With HSE06 on r2SCAN geometries, we obtain for interstitial S at the 90° Shockley partial in Si in Fd-3m (Burgers vector 1/6⟨112⟩, line along ⟨110⟩, glide plane (111), core structure: glide set, with the double-period reconstruction, one defect per 15.4 Å of line) (remark: the same calculation in r2SCAN missed its lab check) a binding energy to the dislocation in charge state 0 (positive = attractive) of 1.87 eV.